Computed values

r2SCAN meta-GGA run on Mn2Ru6N (P-3m1) finished: energy of formation = -0.13 eV/atom
r²SCAN+U+rVV10 run on MnZrCl4 (P3m1) finished: energy of formation = -1.77 eV/atom
r2SCAN meta-GGA run on WNb2ZrO10 (P1, no. 1) finished: energy of formation = -2.83 eV/atom
r2SCAN meta-GGA run on SnZn2S4 (I-4, no. 82) finished: energy of formation = -0.73 eV/atom
r2SCAN meta-GGA run on Ca3YO4 (Pm-3m) finished: energy of formation = -3.15 eV/atom
GGA-PBEsol run on PbCd3Rh4 (Im-3m, no. 229) finished: energy of formation = -0.11 eV/atom
r²SCAN+rVV10 run on BaY3O2F9 (P-6m2, no. 187) finished: energy of formation = -4.00 eV/atom
r²SCAN+rVV10 run on Al4Ca3 (Immm, no. 71) finished: energy of formation = -0.27 eV/atom
HSE06+D3 run on Hf11PtS24 (P-31m, no. 162) finished: energy of formation = -1.64 eV/atom
r2SCAN meta-GGA run on MgZn2-type Re2Tb finished: energy of formation = -0.23 eV/atom
r2SCAN meta-GGA run on PtMgSrO4 (Pnma, no. 62) finished: energy of formation = -2.00 eV/atom
r²SCAN+rVV10 run on Tl2GeS4 (P-1) finished: energy of formation = -0.40 eV/atom
r2SCAN meta-GGA run on Nb2TcS (P21/m), no spin finished: energy of formation = -0.62 eV/atom
r²SCAN+D4 run on AlGaCuF7 (P-1, no. 2) finished: energy of formation = -2.92 eV/atom
r2SCAN meta-GGA run on Si7As5 (P2/m, no. 10) finished: energy of formation = -0.09 eV/atom
r2SCAN meta-GGA run on ScAsSe (P4/nmm, no. 129) finished: energy of formation = -1.39 eV/atom